First-principles data

amorphous indium gallium oxide with an atomic In:Ga ratio of 1:5, Ga atom (bonded to 4 O at 1.80 to 1.94 Å) (the lower in coupling of 2 such), defect-free, melt-quenched sample 5 / LAK on r²SCAN geometries (remark: such values missed their lab check; a learned potential made the glass) / ⁷¹Ga quadrupolar coupling constant C_Q 18.6 MHz
SiI3OCH(CH3)2* → CH3CH(CH3)O* + SiI3* on the Si/Ti-terminated C54-TiSi2(131) surface, indexed with a < b < c / optB88-vdW//rev-vdW-DF2 (remark: not checked against measurements; an adsorbate has partly split) / ΔE_rxn (species adsorbed separately) -0.97 eV
tetragonal (P42/nmc) ZrO2 co-doped with 6.25 at.% Al and 6.25 at.% Ta (cation basis), epitaxially strained to the (001) plane of the polar phase at 0% biaxial strain, in its own lowest-energy orientation, single Zr28Al2Ta2O64 SQS / DFT (r2SCAN) (remark: the same calculation in r2SCAN+rVV10 missed its lab check) / energy relative to the polar o-phase (Pca2_1) film 2.4 meV per formula unit
an interstitial N2 molecule in amorphous InGaZnO4 (cooled at 270 K/ps), mean over sites beside voids / DD-PBE0 (remark: a learned potential made the glass; not checked against measurements; a lower hop is often missed; one hop doesn't show how mobile it is) / lowest single-jump migration energy E_m of N2 (charge 0) 1.93 eV
zinc-blende GaAs in F-43m, N on As's site next to Si on Ga's site, charge 0, spin 1/2, about Cs symmetry, nucleus: As with 1 Si at 2.45 Å and 3 Ga at 2.48 to 2.51 Å, 2.45 Å from the atom with the most spin, mean of 2 alike / DD-PBE0 on HSE06 geometries (remark: this charge is never the stable one; probably depends on the cell's size; rough, as it's sensitive to the k-mesh; the isotropic part lacks core polarization) / ⁷⁵As isotropic hyperfine coupling constant a_iso 123 MHz / ⁷⁵As anisotropic HFCC (A∥ − A_iso)/2 5.13 MHz
amorphous In-Ga oxide (In:Ga = 1:2), H atom (of a hydroxyl; nearest O at 0.984 and 1.83 Å; its O has Ga at 1.89 Å (which has 5 O), Ga at 1.94 Å (4 O)) at an O vacancy holding two H (charge +2; as one H on metal and a hydroxyl; the missing O was bonded to 3 Ga; nearest metals Ga at 2.0 Å, Ga at 2.1 Å, Ga at 2.3 Å, Ga at 2.8 Å and Ga at 3.1 Å) / DFT (r2SCAN) (remark: such values missed their lab check, which had only other elements; a learned potential made the glass) / ²H quadrupolar coupling constant (C_Q) 0.235 MHz / asymmetry parameter η of the electric field gradient tensor 0.10
gas-phase oxidative addition of CH3OH to Ru(CH2CHCH2)2 to form RuH(CH2CHCH2)2(CH3O) / ωB97X-D3(BJ) / ΔS‡ (298 K, 1 bar, singlet path, vs. separated reactants) -166.4 J/(mol K) / ZPVE term in the enthalpy barrier for the singlet channel with respect to infinitely separated reactants -2.8 kJ/mol
bare (100)-oriented copper surface, ordered monolayer of the thiol C6H5F9S (R-SH → RS* + ½ H2, R = 1H,1H,2H,2H-perfluorohexyl) / rev-vdW-DF2 (remark: not checked against measurements; without the metal adatoms that real thiolates bind; a small difference, which magnifies errors) / grafting energy per additional molecule between grafting densities of 2.25 and 2.63 nm⁻² (negative = favourable) -1.8 eV / grafting energy per additional molecule between grafting densities of 2.63 and 3.16 nm⁻² (negative = favourable) -1.6 eV
the reaction HCOOH* → HCO* + OH* on Ru(0001) precovered with 1.3 hfac per nm², 1.59 nm² cell, hfac: hexafluoroacetylacetonate / optB88-vdW//rev-vdW-DF2 (remark: the same calculation in rev-vdW-DF2 missed its lab check on clean surfaces' barriers; any barrier to entering the layer is left out) / transition-state energy referenced to the vapour-phase reactant -0.77 eV
Cu_2 on Cl-terminated Si(100)-(2×1), one Cl per dimer atom, non-reacted adsorption configuration / rev-vdW-DF2 (remark: the same calculation in r2SCAN+rVV10 missed its lab check; an atom lies within the surface; rests on an intact structure that is metastable against reacting with the surface) / E(heaped or upright) − E(flat-lying) -0.02 eV
BP (F-43m) with Ge on 3.12% of the B sites (1.3×10²¹ cm⁻³), periodic array of neutral dopants, at the undoped r2SCAN lattice / DFT (r2SCAN) (remark: not checked against measurements) / Δ(E_F − E_CBM) on switching on spin-orbit coupling for the pristine host in the rigid-band approximation (RBA) at the same n-type carrier density 0.000 eV
hydroxylated bixbyite In2O3(111), with 3.4 bridging OH per nm², reaction O-H* + GaCl3 → O-GaCl2* + HCl (first ligand exchange), 1.78 nm² cell / RPBE//r²SCAN+rVV10 (remark: not checked against measurements) / E_ads of the unreacted molecule (negative = bound) -1.22 eV